reconstructed clean monoclinic HfO2(001) after O → 2 F replacement at a density of 11.4 per nm², recoil ejection of HfF4 from the surface, single trajectory, E_recoil = 19.1 eV, HfF4 with its bridging ligands kicked collectively along the outward normal, 2 Hf–O + 1 Hf–F + 4 F–Hf bonds to the surface, Hf depth 1.22 Å below the top atom, cell area 1.06 nm², 0 K by r²SCAN molecular dynamics (remark: may be off, as the trajectory didn't conserve energy well) => magnetic moment summed over the atomic spheres of the HfF4 at 14.78 fs 0.00 μB, magnetic moment summed over the atomic spheres of the HfF4 at 29.65 fs 0.00 μB, magnetic moment summed over the atomic spheres of the HfF4 at 47.9 fs 0.00 μB, magnetic moment summed over the atomic spheres of the HfF4 at 64.85 fs 0.00 μB, magnetic moment summed over the atomic spheres of the HfF4 at 85.54 fs 0.00 μB, magnetic moment summed over the atomic spheres of the HfF4 at 108.88 fs 0.00 μB